First-principles data

Crystal; Symmetry; System; Theory; Remark; Result
free pair of neutral boron and copper atoms; -; lowest-energy state found, zero impact parameter, as a function of c.m. collision energy; scalar-relativistic Hartree-Fock; not checked against measurements; "minimum internuclear distance at a collision energy of 1 eV 1.580 Å; minimum internuclear distance at a collision energy of 3 eV 1.414 Å; minimum internuclear distance at a collision energy of 10 eV 1.161 Å; minimum internuclear distance at a collision energy of 30 eV 0.917 Å; minimum internuclear distance at a collision energy of 100 eV 0.688 Å; minimum internuclear distance at a collision energy of 300 eV 0.509 Å"
PCl3 adsorbed on Ru(0001), with a quarter layer of O in hcp hollows (2×2); -; coverage 0.99 per nm², intact; rev-vdW-DF2; at best metastable, as a reacted form is lower in r2SCAN+rVV10; shortest bond from adsorbate P to surface Ru 2.25 Å
a-SiO₂ with a surface OH coverage of 4.1 per nm²; -; "reaction O-H* + Ru(dmbd)(CO)3 → O-Ru(CO)3(dmbd·H)* (Ru(dmbd)(CO)3 = tricarbonyl(2,3-dimethylbutadiene)ruthenium) at a full inhibitor layer of bis(dimethylamino)dimethylsilane (bound by SiMe2(NMe2)2 + H* → SiC4H12N* + C2H7N; 2.1 per nm²), surface cell area 1.45 nm², p = 10 Pa"; transition-state theory on HSE06-D3(BJ)//r²SCAN+rVV10; "not checked against measurements; one patch of a glass that a learned potential made; the slab has a lower form; with estimated vibrations"; log10(k/s⁻¹) from the adsorbed state at 250 °C -16.7
non-crystalline In–Ga–Zn oxide with [In]:[Ga]:[Zn] = 3:2:1; -; "Zn atom (neighbours O at 1.94, 2.04, 2.10 and 2.10 Å; nearest metal Ga at 2.81 Å; 3.31 Å from the defect) at an O vacancy holding one H (charge 0; as H on metal; the missing O was bonded to 2 In and 1 Ga; nearest metals Ga at 1.9 Å, In at 2.0 Å, In at 2.3 Å, Ga at 3.3 Å and Zn at 3.4 Å)"; r²SCAN; "not checked against measurements; a learned potential made the glass; it may ionize in a larger cell; the isotropic part lacks core polarization; this form is never the stable one in HSE06"; "isotropic ⁶⁷Zn hyperfine coupling constant 55.1 MHz; smallest-magnitude principal component of the zinc-67 hyperfine interaction 49.0 MHz; ⁶⁷Zn hyperfine principal value (intermediate in magnitude) 50.5 MHz; largest-magnitude ⁶⁷Zn A-tensor principal component 65.7 MHz"
CHCHO adsorbed on Ir(211); -; -; rev-vdW-DF2; -; "shortest C–Ir bond length between adsorbate and surface 2.10 Å; shortest O–Ir bond length between adsorbate and surface 2.11 Å; adsorbate C–H bond length 1.10 Å; r(C–C) within the adsorbate 1.43 Å; adsorbate C–O bond length 1.27 Å"
ZrO₂ (polar orthorhombic, No. 29) doped with Gd and Ta on 3.12% and 3.12% of the cation sites respectively; -; 0 GPa, Zr₃₀GdTaO₆₄ quasirandom supercell, single configuration; r²SCAN; not checked against measurements; mean optical dielectric constant 5.04
the gas-phase dissociative ionization e⁻ + TeO2F → TeO2⁺ + F + 2 e⁻; -; -; CCSD(T)//ωB97X-D3(BJ); "not checked against measurements; spin-contaminated"; minimum energy thermochemically required for the reaction at 0 K 13.25 eV
B- and P-doped silica glass with B:P:Si = 3:2:14 (simulated as Si₂₈B₆P₄O₇₅); -; reaction Si-O + NH3 → Si-NH2 + H-O of one molecule with one Si-O bond, single typical site: bond length 1.64 Å, Si under attack with 4 O neighbors, departing O with 2 Si neighbors and a bond angle of 128°; r²SCAN+rVV10; "not checked against measurements; the glass is a bond-switching model; other bonds change too"; ΔE(free molecule + empty glass → pre-reaction complex) -0.96 eV
free pair of neutral hydrogen and argon atoms; -; lowest electronic state found, relative to the separated-atom limit; scalar-relativistic MP2; not checked against measurements; "E_int at R = 2 Å 0.436 eV; E_int at R = 2.2 Å 0.238 eV; E_int at R = 2.4 Å 0.124 eV; E_int at R = 2.6 Å 0.060 eV"
amorphous In-Ga-Zn oxide (In:Ga:Zn = 4:2:3); -; "H atom (of a hydroxyl; nearest O at 1.035 and 1.50 Å; its O has Ga at 1.96 Å (which has 3 O), Zn at 1.99 Å (4 O), In at 2.30 Å (5 O)) at an O vacancy holding two H (charge +2; as one H on metal and a hydroxyl; the missing O was bonded to 2 In and 2 Ga; nearest metals Ga at 1.8 Å, Ga at 2.2 Å, In at 2.4 Å, In at 2.5 Å and Zn at 3.5 Å)"; HSE06 on r²SCAN geometries; "such values missed their lab check, which had only other elements; a learned potential made the glass"; "²H quadrupole coupling constant C_Q 0.124 MHz; electric-field-gradient (EFG) asymmetry η 0.03"
α-Al₂O₃; -; complex formed by a carbon atom occupying an aluminum lattice site and a native oxygen interstitial (C_Al–Oᵢ), most stable configuration of each charge state; r²SCAN; not checked against measurements; "V_rel (q = -1, EF = VBM) 14.8 Å^3; defect relaxation volume in charge state -1 at EF = E_CBM 6.9 Å^3; change in formation energy per unit tensile biaxial strain in the (001) plane for charge state -1 with the Fermi level at the valence band maximum -585 meV/%; dE_f/dε for uniaxial stress ∥ [100] (ε > 0 in tension, q = -1, EF = E_VBM, min. over orientations) -251 meV/%; max. dE_f/dε over orientations (uniaxial stress ∥ [100], tensile ε > 0, q = -1, EF = E_VBM) -144 meV/%"
monoclinic HfO2; P21/c; interstitial O next to interstitial O, charge -1, spin 1/2, about C1 symmetry, nucleus: O with 1 O at 2.01 Å and 3 Hf at 2.08 to 2.25 Å, 2.01 Å from the atom with the most spin; r²SCAN on HSE06 geometries; this charge is never the stable one; "e²qQ/h for ¹⁷O -4.23 MHz; N↑ − N↓ in the atom's Voronoi cell 0.403 electrons"
free pair of neutral sulfur and osmium atoms; -; lowest-energy state found, zero impact parameter, as a function of c.m. collision energy; scalar-relativistic PBE0; not checked against measurements; "minimum internuclear distance at a collision energy of 300 eV 0.820 Å; minimum internuclear distance at a collision energy of 1000 eV 0.586 Å; minimum internuclear distance at a collision energy of 3000 eV 0.4137 Å"
interstitial proton attached to O at the 180° domain wall lying in the (100) plane of the polar o-phase (Pca2₁) of Hf₀.₅Zr₀.₅O₂; -; same sign of tetragonal distortion in both domains, no polar-layer offset, cations layered along [001], defect of charge +1 at fractional coordinates (0.25, 0.25, 0.25) of the paraelectric parent, 4-coordinated oxygen site, wall area 51 Å² per defect, oxygen stays within its cation tetrahedron as the wall moves; r²SCAN on r²SCAN+rVV10 geometries; "not checked against measurements; depends on the cell's width"; domain-wall motion barrier without the defect, for the same wall area 0.292 eV
Ag; No. 225; Cd substituting for Ag at the unstable stacking fault for 1/6[11-2] slip on (111); r²SCAN; not checked against measurements; "E_seg at the site nearest the fault plane, negative for binding -0.017 eV; change in fault energy per 1% of sites, estimated for a dilute random solid solution -0.2 mJ/m²"
bare Mo(110); -; "reaction MoO2Cl2 → MoO2Cl* + Cl* at a full inhibitor layer of pivalic acid (bound by tBuCOOH → C5H9O* + O* + ½ H2; 2.6 per nm²), 1.54 nm² cell, gas at 10 Pa"; transition-state theory on r²SCAN+rVV10; "not checked against measurements; from a constrained structure, not a true saddle; the top may be a constrained point on the way into the layer; with estimated vibrations"; "log10(A / s⁻¹) for the reaction from the adsorbed state at 400 °C 12.2; log10(k/s⁻¹) from the adsorbed state at 400 °C 9.2"
clean NiAl(110) slab; -; "surface Al atom (bonded to 8 Ni and 5 Al, and to N of the adsorbate; 2.0 Å below the adsorbate-free surface's top heavy atom) beside reacted NF3 (split into N (on Al and Ni) and 3 × F (on Al)), coverage = 1.08/nm2"; RPBE ΔSCF on r²SCAN+rVV10 geometries; "its lab check passed, but had no case like this; its calibration, in a metal, may not carry over; other products may be lower"; Al 2p3/2 binding energy (referenced to the Fermi level, calibrated to one measured line) 72.81 eV
gas-phase reaction SiH2(NEt2)2 + HF → SiH2F(NEt2) + HNEt2; -; -; PBE0-D3(BJ); "not checked against measurements; the barrier from the reactants' complex may be much higher"; "one-step barrier height in enthalpy at 298 K with respect to the free reactants 2.4 kJ/mol; single-step activation entropy from isolated reactants at T = 298 K, p = 1 bar -158 J/(mol K)"
(001)-oriented LaNiO₃/P4mm-BaTiO₃/LaNiO₃ heterostructure with NiO₂-terminated electrodes under short-circuit boundary conditions; -; 17 cation planes thick, ending in BaO, cubic perovskite LaNiO3 strained to fit the film, abrupt single-domain model, at the interface that the polarization points toward; r²SCAN+rVV10; not checked against measurements; "surface density of contacts between the film's O and the electrode's Ni 6.4 per nm²; minimum d(O–Ni) across the interface (film O, electrode Ni) 1.93 Å; mean interfacial bond length between film O and electrode Ni 1.93 Å; surface density of contacts between the film's Ba and the electrode's O 25.4 per nm²; minimum d(Ba–O) across the interface (film Ba, electrode O) 2.80 Å; mean interfacial bond length between film Ba and electrode O 2.80 Å"
clean W(100); -; one impact of a neutral 25 eV He atom, incidence along the surface normal, impact parameters of 1.87 Å and 1.94 Å with respect to two first-layer W atoms, surface temperature 0 K, depth counted downward from the top host atom; r²SCAN molecular dynamics; one trajectory, not a mean; "potential energy change at 11.9 fs 23.28 eV; potential energy change at 13.7 fs 8.67 eV; potential energy change at 18.3 fs 3.52 eV; potential energy change at 20.4 fs 0.93 eV; potential energy change at 22.4 fs 0.50 eV; potential energy change at 26.3 fs 0.40 eV"
the reaction AlHF* → AlH* + F* on Rh(111); -; -; harmonic transition-state theory on rev-vdW-DF2; this method missed its lab check on barriers; 300 °C reverse rate constant per site at unit coverages, log10(k/s⁻¹) 11.7
beta-Si3N4; P63/m; interstitial C, net spin 1 μB at charge -1 and 0 μB at charge -2, in a metastable form at charge -2; HISS; "one vibration describes it poorly; such barriers missed their lab check, and real ones can be far lower"; "classical electron capture barrier at charge -1 from the configuration coordinate diagram 1.01 eV; Marcus barrier height for electron trapping at the defect with charge -1 0.12 eV; nonradiative hole capture barrier in the Marcus approximation, charge state -2 before capture 1.43 eV"
low-density amorphous structure of InGaZnO₄ at 5.24 grams per cubic centimetre; -; "In atom (neighbours O at 2.07, 2.11, 2.16, 2.16 and 2.21 Å; nearest metal Ga at 2.99 Å; 7.29 Å from the defect) at an O vacancy holding one H (charge 0; as H on metal; the missing O was bonded to 1 In, 1 Ga and 1 Zn; nearest metals Ga at 1.7 Å, Zn at 1.9 Å, Zn at 2.9 Å, In at 3.1 Å and In at 3.6 Å)"; HSE06 on r²SCAN geometries; "not checked against measurements; a learned potential made the glass; it may ionize in a larger cell; this method's Ga and In couplings were 30 to 70% too small in two measured radicals; the isotropic part lacks core polarization"; "¹¹⁵In Fermi contact hyperfine coupling 132 MHz; principal value of A(¹¹⁵In) with the smallest magnitude 131 MHz; middle eigenvalue of the In-115 hyperfine matrix (ordered by magnitude) 132 MHz; principal hyperfine parameter Aii of ¹¹⁵In (largest in magnitude) 134 MHz"
the gas-phase dissociation LaCl3(C2H4) → LaCl3 + C2H4; -; -; PBE0-D3(BJ)//ωB97X-D3(BJ); not checked against measurements; bond dissociation energy (BDE) at 0 K 0.67 eV